Calculated properties

amorphous HfO2 with 6.7 OH per nm², carrying the product of O-H* + MoCp2H2 → O-MoH(C5H5)2* + H2, H2 adsorbed, 1.19 nm² cell; ωB97M-V//r²SCAN+rVV10 (remark: not checked against measurements; one patch of a glass that a learned potential made; the reference surface relaxed to a lower form); molecular adsorption energy (negative if bound) -0.14 eV
bare TiN(100), reaction Mo(cht)(CO)3 → Mo(cht)(CO)2* + CO* (and then CO leaves to the gas; Mo(cht)(CO)3 = tricarbonyl(cycloheptatriene)molybdenum) at a full inhibitor layer of ethanol (bound by EtOH → C2H5O* + ½ H2; 6.7 per nm²), less one molecule per cell,, 1.78 nm² cell; rev-vdW-DF2//r²SCAN+rVV10 (remark: not checked against measurements; from a constrained structure, not a true saddle); transition-state energy (relative to the separated reactants) 1.44 eV; activation barrier (from the adsorbed state) 1.97 eV; shift of the transition-state energy by the inhibitor (inhibited less uninhibited surface, each at its best site) 2.02 eV
amorphous SiO₂ with 4.1 OH per 100 Å² of surface, reaction O-H* + Mo(MeCp)(CO)2(NO) → O-Mo(CO)2(NO)* + MeCpH (Mo(MeCp)(CO)2(NO) = dicarbonyl(methylcyclopentadienyl)(nitrosyl)molybdenum) at a full inhibitor layer of (dimethylamino)trimethylsilane (bound by SiMe3(NMe2) + H* → SiC3H9* + C2H7N; 2.8 per nm²), less one molecule per cell,, cell footprint 1.45 nm²; rev-vdW-DF2//r²SCAN+rVV10 (remark: not checked against measurements; from a constrained structure, not a true saddle; one patch of a glass that a learned potential made; the slab has a lower form); transition-state energy (relative to the separated reactants) 0.71 eV; activation barrier (from the adsorbed state) 1.37 eV; shift of the transition-state energy by the inhibitor (inhibited less uninhibited surface, each at its best site) -0.07 eV